[DFT (r2SCAN)] Zn2SnGeN4 in Pmn21, +0.75% biaxial strain in the (010) plane: cell volume per atom = 12.5 Å³ per atom
[DFT (PBEsol)] MgCu2WN4 in I-42m, No. 121, +3% uniaxial strain along [100]: cell volume per atom = 11.9 Å³ per atom
[DFT (LDA)] Ag3Cu3Ga2 in Pmmm, No. 47: cell volume per atom = 13.9 Å³ per atom
[r2SCAN+D3(BJ)] TiSn2Te6 in R-3, No. 148, R-3 order with 67% unlike pairs: cell volume per atom = 30.4 Å³ per atom
[DFT (r2SCAN)] CrRh in Pmma: cell volume per atom = 12.6 Å³ per atom
[rVV10] C12H8AgN5Se3 in C2, No. 5: cell volume per atom = 13.0 Å³ per atom
[PET-OMat-S (machine-learned potential)] NbWB2 in Amm2: cell volume per atom = 11.0 Å³ per atom
[DFT (PBEsol)] Mo2GaC MAX phase in P63/mmc, -2.4% uniaxial strain along [0001]: cell volume per atom = 13.0 Å³ per atom
[hybrid DFT (HSE06)] Mg3Zn3S2Se4 in P3m1, No. 156, at 4 GPa: cell volume per atom = 22.1 Å³ per atom
[PBEsol+U] MgNdNi2P2 in P-3m1: cell volume per atom = 15.1 Å³ per atom
[PET-OMat-S+D3(BJ) (machine-learned potential)] HfSn3S8 in P3m1: cell volume per atom = 22.5 Å³ per atom
[DFT (r2SCAN)] ordered Si0.125Ge0.875P2 in R-3, No. 148: cell volume per atom = 17.4 Å³ per atom
[GAM] Au2Sn3Pb in P42/mcm, No. 132: cell volume per atom = 28.9 Å³ per atom
[optB88-vdW] NbPt6Sn in P4/mmm, No. 123: cell volume per atom = 16.5 Å³ per atom
[hybrid DFT (HSE06)] Nb3Co4Ge4 in Immm, No. 71: cell volume per atom = 13.6 Å³ per atom
[r2SCAN+rVV10] LuZn4 in I4/mmm: cell volume per atom = 16.3 Å³ per atom